Computed values

At the RPBE//rev-vdW-DF2 level, the reaction TiCl2* + H* → TiCl* + HCl* on Al-terminated Al3Ti(110) (remark: this method puts whole depositions too far uphill) shows a reaction energy with each species adsorbed separately of 1.49 eV.
At the optB88-vdW//rev-vdW-DF2 level, cyclo[CH(SiH2)CHCHCHCH]* -> cyclo[CH(SiH)CHCHCHCH]* + H* on Si-terminated TaSi2(10-12) (remark: not checked against measurements) shows a reaction energy with each species adsorbed separately of 0.13 eV.
At the r2SCAN+rVV10//rev-vdW-DF2 level, C54-TiSi2(111), Si-terminated: cyclo[CH2CH2CH2CH2CH2]* → cyclo[CH2CH2CH2CH2CH]* + H* (remark: not checked against measurements) shows a reaction energy with each species adsorbed separately of 0.01 eV.
At the r2SCAN+rVV10//rev-vdW-DF2 level, the reaction AlI* → Al* + I* on Al/Ni-terminated NiAl(110) precovered with 10.7 O per nm² (simulation cell of 0.94 nm² in the surface plane) (remark: this method puts whole depositions too far uphill; the surface itself rearranges) shows a reaction energy with each species adsorbed separately of 0.48 eV.
At the optB88-vdW//r2SCAN+rVV10 level, the reaction Ru(tmm)(CO)3 → C7H5O3Ru* + H* (by C-H scission; Ru(tmm)(CO)3 = tricarbonyl(trimethylenemethane)ruthenium) at a full inhibitor layer of pyridine (bound by pyridine → pyridine*; 2.5 per nm²) on bare Ru(0001) surface (lateral cell area: 1.57 nm²) (remark: not checked against measurements; the inhibitors move aside, over an unknown barrier) shows a final-state energy with products adsorbed, relative to reactants at infinite separation of -0.32 eV.
At the r2SCAN+rVV10//rev-vdW-DF2 level, COOH* → CO2* + H* on the Mo/N-terminated β-Mo2N(001) surface (remark: not checked against measurements) shows a reaction energy with each species adsorbed separately of -0.80 eV.
At the RPBE//rev-vdW-DF2 level, the surface step CH2C(O)CHC(CH)O* + O* → CH2C(O)CHC(C)O* + OH* on the (211) face of rhodium (remark: not checked against measurements) shows a reaction energy with each species adsorbed separately of -0.46 eV.
According to r2SCAN+rVV10//rev-vdW-DF2, the H-transfer step from adsorbed C2H5 to the Mo(111) surface, C2H5* → CH3CH* + H* (remark: not checked against measurements) has a reaction energy with each species adsorbed separately of 0.02 eV.